Computed values

Within r2SCAN+rVV10, MoO2Cl2 adsorbed on bare Pt(111) (1.07 nm² cell) (remark: its electronic state is in doubt; the adsorbed molecule has a nearly broken bond) is found to have a shortest Mo–Pt distance between the molecule and the surface (Mo in the molecule, Pt in the surface) of 2.48 angstrom, a shortest Cl–Pt distance between the molecule and the surface (Cl in the molecule, Pt in the surface) of 2.33 angstrom, a shortest O–Pt distance between the molecule and the surface (O in the molecule, Pt in the surface) of 2.10 angstrom, a maximum Mo-Cl bond strain in the molecule on adsorption of 22 % and a net Bader charge of the adsorbed molecule of -0.21 e. The point defect N_i in trigonal LiNbO3 was studied in r²SCAN (remark: this charge state isn't settled), where its Bader charge of the N atom in charge state +5 equals 0.91 e, its Bader charge of the N atom in charge state +2 equals 0.21 e, its Bader charge of the N atom in charge state 0 equals -0.46 e, its Bader charge of the N atom in charge state -1 equals -0.73 e and its Bader charge of the N atom in charge state -3 equals -1.52 e.